formula; case; method; remark; result
(Gd, F) co-doped anatase TiO₂ (1 Gd_Ti + 1 F_O in 8 f.u.); lowest arrangement found, stress-free, space group Cm, the ideal anatase cell's axes a ≤ b; DFT (PBEsol); the same calculation in PBEsol on the r2SCAN+rVV10 structure missed its lab check; "optical permittivity along a 5.74; optical permittivity along b 6.24; optical permittivity along c 5.67"
a 5-layer stack of BN in Ab Bc Ab Bc Cb stacking; sites lettered from the bottom, anions in capitals; rev-vdW-DF2; not checked against measurements; "mean electrostatic potential at layer 2's atoms minus layer 1's (from the bottom) 157.1 mV; mean electrostatic potential at layer 3's atoms minus layer 2's (from the bottom) -129.0 mV; mean electrostatic potential at layer 4's atoms minus layer 3's (from the bottom) 132.8 mV; mean electrostatic potential at layer 5's atoms minus layer 4's (from the bottom) -24.2 mV"